Calculated properties

r2SCAN meta-GGA predicts that rhombohedral BaSr2Sc4O9 (R-3m, No. 166) has a mass density of 4.673 g/cc, a ⟨dNN⟩ of 2.170 Å, an a-axis lattice constant of 5.736 Å, a lattice parameter c of 23.80 Å and an average distance from the Sr site to its 3 nearest neighbors of 2.551 Å.
GGA-PBEsol gives orthorhombic Ga2STe2 (Imm2, No. 44) (+1.5% biaxial strain in the (100) plane) a calculated energy gap of 1.29 eV.